Simulation summary

crystal & symmetry & method & result \\
\hline
AgAuV2S4 & P-3m1, #164 & r2SCAN shifted to the HSE06 gap & n⊥c (λ = 589 nm) 3.19; refractive index at 589 nm for light polarized along c 3.32 \\
CaIn5Bi2 & Pbam, #55 & r2SCAN+rVV10 & ρλ along the worst axis 31.2 ×10⁻¹⁶ Ω m² \\
Ca2Zn6Si3 & P-62m, #189 & r²SCAN & real part of the dielectric function at 633 nm 20; imaginary part of the relative permittivity at 633 nm 17 \\
KRhPu2S4 & Cmcm, #63 & r²SCAN & formation enthalpy -1.7 eV per atom \\